An O atom (bonded to 3 In and 1 Ga; 3.24 Å from the defect) at an O vacancy (charge 0; the missing O was bonded to 3 In and 1 Zn; nearest metals Zn at 1.6 Å, In at 1.6 Å, In at 2.3 Å, In at 2.5 Å and Ga at 3.6 Å) in amorphous InGaZnO4 was studied in HSE06 on r2SCAN geometries (remark: such values missed their lab check; a learned potential made the glass), where its electric quadrupole coupling constant C_Q of the O-17 nucleus equals 1.87 MHz.